Computed values

Formula, Space group, System, Theory, Calculated minimum vertical band gap [eV], measured
1T-tin diselenide, -, "uniaxial strain ∥ [1-100]: +1.5%, transverse dimensions constant", r2SCAN+rVV10, 1.329, "unstrained SnSe2 (CdI2 type (C6), P-3m1): smallest direct gap = 1.62 eV (direct transition, optical absorption)"
AlGaAs2, P-4m2, on the lattice of AlGaP2, DFT-PBE, 1.364, -
SrAl2ZrO6, "R32, no. 155", fixed BaAl2ZrO6 cell, PBE0@PBE, 6.024, -
SrAl2B2O7, "R32, no. 155", -, PBE0@PBE, 7.238, -
CTi2O6, "C222, no. 21", -, DFT-r2SCAN, 3.486, -
In3BP2As2, "Pmm2, no. 25", -, LAK, 0.468, -
ordered HgS0.5Se0.5, "P-4m2, no. 115", "(001) in-plane biaxial strain of +1%, no out-of-plane cell relaxation", PBEsol0, 0.590, -
RbLuAsI, "R3m, no. 160", -, PBE0@PBE, 3.521, -